Computed values

LDA run on Mg3SeTe2 (space group P3m1), +0.5% biaxial strain in the (0001) plane finished: energy relative to the unstrained cell = 0.391 meV/atom, mean in-plane stress, positive in tension = 0.405 GPa
PBE+D4 run on hexagonal Na2Te (sodium telluride) (space group P63/mmc) finished: bulk modulus = 23 GPa